Calculated properties

Ir2CeP2 (P4/nmm, no. 129); r2SCAN; mean Bader charge (Ce) 1.61 e; mean Bader charge (Ir) -0.60 e; mean Bader charge (P) -0.21 e
In2AgSr (R-3m, no. 166); r2SCAN; mean Bader charge (Sr) 1.39 e; mean Bader charge (Ag) -0.56 e; mean Bader charge (In) -0.41 e
Fe2USi2 (I4/mmm, no. 139); r2SCAN; mean Bader charge (U) 1.49 e; mean Bader charge (Fe) -0.03 e; mean Bader charge (Si) -0.72 e
C26H32F2S2 (P-1, no. 2); r2SCAN+rVV10; mean Bader charge (C) 0.02 e; mean Bader charge (H) 0.01 e; mean Bader charge (S) 0.23 e; mean Bader charge (F) -0.69 e